According to DFT-PBEsol, a (110) slab of VRu (slab thickness of about 13 Å) has a density of states within about 0.2 eV of the Fermi level of 1.326 states/eV per atom. According to DFT-r2SCAN, a (11-20) slab of FePt2Au (roughly 8 Å in thickness, outermost Au sites occupied by Li) has a density of states within about 0.2 eV of the Fermi level of 0.603 states/eV per atom, a spin polarisation near the Fermi level of -48.93 % and a largest spin moment on one atom of 3.393 μB.